Calculated properties

- orthorhombic Mg₃In₂Ga₃ in #71: WC density of states within about 0.2 eV of the Fermi energy 0.390 states/eV per atom
- tetragonal TiTa₂Mo₅ in #139, +1.6% uniaxial strain along [110]: DFT (LDA) density of states within about 0.2 eV of the Fermi energy 0.774 states/eV per atom
- tetragonal Ca₂AuCu₄As₃ in #115: hybrid DFT (HSE06) density of states within about 0.2 eV of the Fermi energy 0.190 states/eV per atom
- tetragonal Mo₃Mn₅ in #123: DFT (LDA) density of states within about 0.2 eV of the Fermi energy 1.546 states/eV per atom, spin polarization ratio near the Fermi energy 47.63 %, highest spin moment of any atom 1.314 μ_B
- TiIr in P4/mmm: hybrid DFT (HSE06) density of states within about 0.2 eV of the Fermi energy 0.530 states/eV per atom, Fermi velocity averaged over the Fermi surface 6.425 10⁵ m/s
- rhombohedral Ir₄ZnGa₃ in #166: DFT (LDA) density of states within about 0.2 eV of the Fermi energy 0.171 states/eV per atom
- orthorhombic NiRhAl₄ in #65: mBEEF density of states within about 0.2 eV of the Fermi energy 0.232 states/eV per atom
- monoclinic La₄SnAsTe₂ in #10: DFT (LDA) density of states within about 0.2 eV of the Fermi energy 0.341 states/eV per atom